First-principles data

- amorphous InGaZnO4, O atom (neighbours Ga at 1.85 Å (which has 4 O), In at 2.09 Å (5 O), In at 2.23 Å (5 O); 2.83 Å from the defect) at an O vacancy (charge +2; the missing O was bonded to 3 In and 1 Ga; nearest metals In at 2.2 Å, Ga at 2.2 Å, In at 2.4 Å, In at 2.9 Å and Zn at 3.5 Å): r2SCAN with half a core hole (remark: such values missed their lab check; a learned potential made the glass) shift of the onset of the O K-edge absorption (relative to the same atom without the defect) -0.11 eV, shift of the centroid of the O K-edge absorption (relative to the same atom without the defect) 0.10 eV